Simulation summary

With PBEsol, we obtain for Al-site Ti at the [1-10] symmetric tilt Σ3 (112) grain boundary in CsCl-type IrAl (1 solute atom per 0.88 nm²) (remark: not checked against measurements) a segregation energy from a substitutional site in bulk IrAl (negative if bound) (most stable site) of -0.30 eV.